Computed values

Calculations on MgZnO2 [R3m] (at 2 GPa) with vdW-DF yield a volume per atom of 12.6 Å^3/atom.
With GGA-PBEsol, we obtain for MgZr3N [Pmmm] (-1.2% biaxial strain in the (100) plane) a volume per atom of 18.3 Å^3/atom.
With r²SCAN, we obtain for IrPSe [Pmn2$_1$, orthorhombic] a volume per atom of 17.1 Å^3/atom.
With r²SCAN, we obtain for MoAl$_2$Cu [P4/mmm, tetragonal] a volume per atom of 14.1 Å^3/atom.
Calculations on Ca$_4$SOF$_4$ [C2/m, monoclinic] with GGA-PBEsol yield a volume per atom of 15.3 Å^3/atom.
With optB88-vdW, we obtain for Sn$_3$Se$_4$TeS [Cm, monoclinic] a volume per atom of 27.4 Å^3/atom.
Calculations on RuPt$_2$NiAl$_4$ [Cmmm, orthorhombic] with r²SCAN yield a volume per atom of 13.4 Å^3/atom.
Calculations on KRb3Sr4Bi3As [I4mm] with HSE yield a volume per atom of 45.8 Å^3/atom.
With PBEsol+D3(BJ), we obtain for KAlSnO$_4$ [I$\bar{4}$, tetragonal] a volume per atom of 16.8 Å^3/atom.
Calculations on TaRh$_2$ [Cmmm, orthorhombic] with HSEsol+SOC yield a volume per atom of 14.4 Å^3/atom.
With SOGGA, we obtain for Cu$_2$CdGeSe$_2$S$_2$ [P1, triclinic] a volume per atom of 20.8 Å^3/atom.
Calculations on MgZnSn2Sb4 [I-4] (at 4.5 GPa) with HSE yield a volume per atom of 30.4 Å^3/atom.
With MACE-MPA-0 (machine-learned potential), we obtain for Ba$_2$MgCdAu$_4$Zn$_2$ [C222, orthorhombic] a volume per atom of 24.9 Å^3/atom.
With GFN1-xTB (tight binding), we obtain for SnGe$_7$Si$_4$ [P1, triclinic] a volume per atom of 23.9 Å^3/atom.
With PET-OMat-S (machine-learned potential), we obtain for NbGa [Cmcm, orthorhombic] a volume per atom of 16.8 Å^3/atom.
With AM05, we obtain for Hf$_2$Cu$_2$Si$_2$AsP [P4mm, tetragonal] a volume per atom of 14.9 Å^3/atom.